DFT results

Crystal  System  Theory  Remark  Result
bare (-111)-oriented monoclinic ZrO2 surface  ordered monolayer of the phosphonic acid C2H7O3P (R-PO(OH)2 → RPO3H* + H*, R = ethyl, H* on a surface anion), 4.51 molecules/nm², 2 per cell  rev-vdW-DF2  this kind of calculation missed its lab check; a proton has passed between the heads, so the equation gives their average form  coating thickness t (highest atom of the surface before coating to highest atom of the monolayer, H ignored) 4.8 Å
reaction AlCpCl* → Al(Cp)* + Cl* on Al-terminated RuAl(100)  -  r2SCAN+rVV10//rev-vdW-DF2  the same calculation in rev-vdW-DF2 missed its lab check; the top lies below the separated reactants or products  forward activation barrier from the adsorbed reactant 0.31 eV